{"formula": "anatase TiO2", "case": "substitutional vanadium impurity at the titanium site, charge 0, spin 1/2, about Cs symmetry, nucleus: Ti with 6 O at 1.90 to 1.99 Å, 3.77 Å from the atom with the most spin, mean of 2 alike", "xc": "r2SCAN on HSE06 geometries", "remark": "not checked against measurements", "quadrupole coupling eQVzz/h of ⁴⁷Ti [MHz]": 7.23}
{"formula": "antiferrodistortive SrTiO3", "case": "substitutional rhodium impurity at the titanium site, charge 0, spin 1/2, about C1 symmetry, nucleus: Ti with 6 O at 1.87 to 2.04 Å, 3.95 Å from the atom with the most spin", "xc": "PBEsol on HSE06 geometries", "remark": "not checked against measurements; some of the distortion may be the host's own", "quadrupole coupling eQVzz/h of ⁴⁷Ti [MHz]": 3.61}